Calculated properties

compound; symmetry; case; theory; remark; result
YAgOSe; R3̄m; (112̄0) surface plane, 7.9 Å thick film; HSE06; -; conduction band minimum below the vacuum level 3.58 eV
NbAu; Cmme; (100) surface plane, 3.6 Å thick film; HSEsol+SOC; doubtful: it includes the strain energy of another functional's geometry; surface formation energy 2.12 J/m^2
Ba₄ZrTa₂RuO₁₂; R3̄m; -; r²SCAN; doubtful: the cell and its end members may not have kept one structure; excess enthalpy over a mechanical mixture of R3̄m Ba₄ZrRu₃O₁₂ and R3̄m Ba₄ZrTa₃O₁₂ -145.4 meV atom⁻¹
Ti2CoZn; P4/mmm; (110) surface, 4.2 Å film; HISS; doubtful: it includes the strain energy of another functional's geometry; surface formation energy 1.86 J/m^2